Task: estimate the PBE0-D3(BJ) on r2SCAN+rVV10 geometries result for the reaction Si-O + H2O → Si-OH + H-O of one molecule with one Si-O bond in amorphous Al2SiO5 (at one 1.66 Å bond picked as typical, with the attacked Si bonded to 4 O, and the leaving O to 1 Si and 2 Al at angles of 106° and 116° to the bond) (remark: barely checked against measurements; a learned potential made the glass; other bonds change too; probably about 0.2 eV too low, to judge by coupled cluster on molecules; the search is unsure in glasses with a metal; the highest of 2 saddles; the attacked bond doesn't fully break; a higher saddle may lie on the way).
Answer: transition-state energy (relative to the free gas and the empty glass) 1.29 eV

Task: estimate the LAK on r2SCAN geometries result for an O atom (bonded to 2 In and 1 Ga; 2.42 Å from the defect) at interstitial H (charge +1; as a hydroxyl; nearest metals In at 2.5 Å, In at 2.7 Å, Ga at 3.0 Å, In at 3.2 Å and In at 3.3 Å) in amorphous oxide with a metal composition of In:Ga:Zn = 1:4:1 (remark: such values missed their lab check; a learned potential made the glass).
Answer: quadrupole coupling C_Q of ¹⁷O 4.72 MHz

Task: estimate the r2SCAN+rVV10 result for a slab model of the orthorhombic Pbcn HfO2 (111) surface (free-standing, 5 cation layers) (orientation given for a 4.9 × 5.7 × 5.2 Å bulk cell, uncapped film at its equilibrium in-plane lattice constants, areas referred to the as-cut film) (remark: not checked against measurements; the film left that phase as it relaxed, and what it became depends on the search).
Answer: excess energy per surface area (mean of both faces, relative to the crystal) 1.284 J/m², energy relative to the bulk monoclinic (P21/c) phase 505.8 meV per cation and magnitude of the difference between its faces' vacuum levels 0.01 eV

Q: What does r2SCAN+rVV10 give for the reaction Si-H + H2S → Si-SH + H2 of one molecule with one Si-H bond in amorphous SiN:H network in which H makes up 20% of the atoms (Si44N62H26 cell) (a single 1.48 Å bond taken as typical, Si under attack has 1 Si–H and 3 Si–N bonds, leaving H is bonded to 1 Si) (remark: barely checked against measurements; the glass is a bond-switching model; probably about 0.2 eV too low, to judge by coupled cluster on molecules)?
A: The transition-state energy (relative to the free gas and the empty glass) is 1.92 eV and the activation barrier (from the molecule's lowest state beside the bond) is 1.31 eV.

Q: What does r2SCAN ΔSCF on r2SCAN+rVV10 geometries give for a B atom (bonded to 3 F, and to N of the surface) of intact adsorbed BF3 on pristine TiN (100) facet (adsorbed at an areal density of 0.86/nm²) (remark: its lab check passed, but had no case like this)?
A: The core-level B 1s binding energy (from the Fermi level, calibrated to one measured line) is 194.37 eV.

Task: estimate the r2SCAN meta-GGA result for an ordered substitutional alloy with C occupying 1/8 of the N sites in AlN (space group P6_3mc, #186) (wurtzite structure, neutral Al8N7C cell of symmetry Cm, in tension along [0001], other stresses relaxed) (remark: the cell distorts with no load, and only one orientation of that was followed; past the peak, where the crystal may have given way).
Answer: true tensile stress (at 3.4% tensile strain) 6.81 GPa

Task: estimate the DFT-LDA result for a 5-layer stack of WSe2 in AbA BcB CbC BcB CbC stacking (site letters run upward through the stack, cations lowercase and anions uppercase) (remark: not checked against measurements).
Answer: valence band maximum relative to the vacuum above -5.072 eV and conduction band minimum relative to the vacuum above -4.127 eV

Q: What does optB88-vdW//rev-vdW-DF2 give for Al(acac)(CH3)2 on the Mo(110) surface (acac: acetylacetonate) (remark: the same calculation in rev-vdW-DF2 missed its lab check; some starts fell apart, so it may be short-lived)?
A: The adsorption energy (negative if bound) is -2.87 eV and the formation energy (against Al(s), CH4(g), H2O(g) and H2(g)) is 1.44 eV.

Task: estimate the RPBE on r2SCAN+rVV10 geometries result for Fe single atom + V_Te(top) in free-standing 1H-MoTe2 monolayer (remark: the same calculation in r2SCAN+rVV10 missed its lab check).
Answer: binding energy (at its deepest site, against the free atom, positive if bound) 3.50 eV, energy relative to the free atom (at the transition state for passing through) -0.76 eV, energy relative to an adatom on the pristine sheet (at its deepest site) -2.52 eV and energy relative to an adatom on the pristine sheet (at the transition state for passing through) 0.22 eV

Task: estimate the r2SCAN + T-matrix and Boltzmann transport result for Sn substituting for Ge in zinc-blende GeSi (ordered model, charge q = 0, n_def = 1×10²⁰ cm⁻³) (remark: this method missed its lab check; the real, disordered material conducts heat much less well).
Answer: mean phonon-defect scattering rate from the mass change alone (0.5 THz) 0.0040 ns⁻¹, mean phonon-defect scattering rate from the mass change alone (1 THz) 0.075 ns⁻¹, mean phonon-defect scattering rate from the mass change alone (1.5 THz) 0.52 ns⁻¹, mean phonon-defect scattering rate from the mass change alone (2 THz) 3.1 ns⁻¹, mean phonon-defect scattering rate from the mass change alone (3 THz) 32 ns⁻¹ and mean phonon-defect scattering rate from the mass change alone (4 THz) 17 ns⁻¹

Task: estimate the RPBE//rev-vdW-DF2 result for the reaction NbI2* + H* → NbI* + HI* on Si-terminated NbSi2(10-12) (remark: the surface itself rearranges; a lower path, on which other bonds change too, may exist).
Answer: activation barrier from the separately adsorbed reactants 2.02 eV

Task: estimate the r2SCAN meta-GGA result for an In atom (bonded to 5 O; to 6 O without the defect; 2.56 Å from the defect) at an O vacancy holding two H (charge +2; as one H on metal and a hydroxyl; the missing O was bonded to 1 In, 1 Ga and 1 Zn; nearest metals Zn at 1.7 Å, Ga at 2.0 Å, In at 2.8 Å, Zn at 3.3 Å and Zn at 3.3 Å) in amorphous oxide with a metal composition of In:Ga:Zn = 5:1:6 (remark: such values missed their lab check, which had only other elements; a learned potential made the glass).
Answer: quadrupole coupling C_Q of ¹¹⁵In -94 MHz and field-gradient asymmetry η 0.89